Calculated properties

KScC2N4 (Pbcn), temperature: 300
functional: Boltzmann equation in PET-MAD, on a structure that the potential relaxed and DFT didn't
average lattice thermal conductivity at 300 K from the Boltzmann transport equation with a machine-learned potential: 1.75 W/(m·K)
lattice thermal conductivity (LTC) along the highest-LTC direction, MLFF-based BTE, 300 K: 2.09 W/(m·K)
lowest principal lattice thermal conductivity (LTC) at 300 K from a phonon BTE calculation with a machine learning potential (MLP): 1.52 W/(m·K)
ratio of maximum to minimum directional lattice thermal conductivity at 300 K from the Boltzmann transport equation with a machine learning interatomic potential: 1.37
directionally averaged lattice thermal conductivity κL of the isotopically pure crystal at 300 K from the phonon BTE with an ML potential: 1.75 W/(m·K)
avg. phonon linewidth/frequency (300 K, BTE, ML potential): 4.92 %

trigonal Mg₂ZnO₃ (P3̄m1, trigonal), temperature: 300, grain: 20
functional: Boltzmann equation in PET-MAD, on a structure that the potential relaxed and DFT didn't
average lattice thermal conductivity at 300 K from the Boltzmann transport equation with a machine-learned potential: 11.71 W/(m·K)
lattice thermal conductivity (LTC) along the highest-LTC direction, MLFF-based BTE, 300 K: 13.22 W/(m·K)
lowest principal lattice thermal conductivity (LTC) at 300 K from a phonon BTE calculation with a machine learning potential (MLP): 8.69 W/(m·K)
ratio of maximum to minimum directional lattice thermal conductivity at 300 K from the Boltzmann transport equation with a machine learning interatomic potential: 1.52
directionally averaged lattice thermal conductivity κL of the isotopically pure crystal at 300 K from the phonon BTE with an ML potential: 12.11 W/(m·K)
avg. phonon linewidth/frequency (300 K, BTE, ML potential): 2.04 %

tetragonal ZnAl₂GeN₄ (I4̄2m, tetragonal), temperature: 300
functional: Boltzmann equation in PET-MAD, on a structure that the potential relaxed and DFT didn't
average lattice thermal conductivity at 300 K from the Boltzmann transport equation with a machine-learned potential: 83.33 W/(m·K)
lattice thermal conductivity (LTC) along the highest-LTC direction, MLFF-based BTE, 300 K: 88.04 W/(m·K)
lowest principal lattice thermal conductivity (LTC) at 300 K from a phonon BTE calculation with a machine learning potential (MLP): 73.91 W/(m·K)
ratio of maximum to minimum directional lattice thermal conductivity at 300 K from the Boltzmann transport equation with a machine learning interatomic potential: 1.19
directionally averaged lattice thermal conductivity κL of the isotopically pure crystal at 300 K from the phonon BTE with an ML potential: 91.92 W/(m·K)
avg. phonon linewidth/frequency (300 K, BTE, ML potential): 0.41 %

rhombohedral Mg₅Zn₃Se₁₆ (R3̄, rhombohedral), temperature: 300
functional: Boltzmann equation in PET-MAD, on a structure that the potential relaxed and DFT didn't
average lattice thermal conductivity at 300 K from the Boltzmann transport equation with a machine-learned potential: 1.76 W/(m·K)
lattice thermal conductivity (LTC) along the highest-LTC direction, MLFF-based BTE, 300 K: 1.91 W/(m·K)
lowest principal lattice thermal conductivity (LTC) at 300 K from a phonon BTE calculation with a machine learning potential (MLP): 1.68 W/(m·K)
ratio of maximum to minimum directional lattice thermal conductivity at 300 K from the Boltzmann transport equation with a machine learning interatomic potential: 1.14
directionally averaged lattice thermal conductivity κL of the isotopically pure crystal at 300 K from the phonon BTE with an ML potential: 1.78 W/(m·K)
avg. phonon linewidth/frequency (300 K, BTE, ML potential): 2.11 %

rhombohedral ScAlF₆ (R3̄, rhombohedral), temperature: 300
functional: Boltzmann equation in PET-MAD, on a structure that the potential relaxed and DFT didn't
average lattice thermal conductivity at 300 K from the Boltzmann transport equation with a machine-learned potential: 5.21 W/(m·K)
lattice thermal conductivity (LTC) along the highest-LTC direction, MLFF-based BTE, 300 K: 6.13 W/(m·K)
lowest principal lattice thermal conductivity (LTC) at 300 K from a phonon BTE calculation with a machine learning potential (MLP): 4.75 W/(m·K)
ratio of maximum to minimum directional lattice thermal conductivity at 300 K from the Boltzmann transport equation with a machine learning interatomic potential: 1.29
directionally averaged lattice thermal conductivity κL of the isotopically pure crystal at 300 K from the phonon BTE with an ML potential: 5.21 W/(m·K)
avg. phonon linewidth/frequency (300 K, BTE, ML potential): 2.34 %

monoclinic LiBaYMg₂Ag₂Sb₄ (P2₁/m, monoclinic), temperature: 300
functional: Boltzmann equation in PET-MAD, on a structure that the potential relaxed and DFT didn't
average lattice thermal conductivity at 300 K from the Boltzmann transport equation with a machine-learned potential: 0.86 W/(m·K)
lattice thermal conductivity (LTC) along the highest-LTC direction, MLFF-based BTE, 300 K: 1.03 W/(m·K)
lowest principal lattice thermal conductivity (LTC) at 300 K from a phonon BTE calculation with a machine learning potential (MLP): 0.60 W/(m·K)
ratio of maximum to minimum directional lattice thermal conductivity at 300 K from the Boltzmann transport equation with a machine learning interatomic potential: 1.73
directionally averaged lattice thermal conductivity κL of the isotopically pure crystal at 300 K from the phonon BTE with an ML potential: 0.86 W/(m·K)
avg. phonon linewidth/frequency (300 K, BTE, ML potential): 4.88 %

hexagonal Rb₆CaO₄ (P6₃mc, hexagonal), temperature: 300
functional: Boltzmann equation in PET-MAD, on a structure that the potential relaxed and DFT didn't
average lattice thermal conductivity at 300 K from the Boltzmann transport equation with a machine-learned potential: 0.87 W/(m·K)
lattice thermal conductivity (LTC) along the highest-LTC direction, MLFF-based BTE, 300 K: 0.95 W/(m·K)
lowest principal lattice thermal conductivity (LTC) at 300 K from a phonon BTE calculation with a machine learning potential (MLP): 0.82 W/(m·K)
ratio of maximum to minimum directional lattice thermal conductivity at 300 K from the Boltzmann transport equation with a machine learning interatomic potential: 1.15
directionally averaged lattice thermal conductivity κL of the isotopically pure crystal at 300 K from the phonon BTE with an ML potential: 0.87 W/(m·K)
avg. phonon linewidth/frequency (300 K, BTE, ML potential): 5.82 %

monoclinic CaCo₂GeO₆ (C2/m, monoclinic), temperature: 300
functional: Boltzmann equation in PET-MAD, on a structure that the potential relaxed and DFT didn't
average lattice thermal conductivity at 300 K from the Boltzmann transport equation with a machine-learned potential: 15.93 W/(m·K)
lattice thermal conductivity (LTC) along the highest-LTC direction, MLFF-based BTE, 300 K: 21.32 W/(m·K)
lowest principal lattice thermal conductivity (LTC) at 300 K from a phonon BTE calculation with a machine learning potential (MLP): 6.56 W/(m·K)
ratio of maximum to minimum directional lattice thermal conductivity at 300 K from the Boltzmann transport equation with a machine learning interatomic potential: 3.25
directionally averaged lattice thermal conductivity κL of the isotopically pure crystal at 300 K from the phonon BTE with an ML potential: 16.33 W/(m·K)
avg. phonon linewidth/frequency (300 K, BTE, ML potential): 0.89 %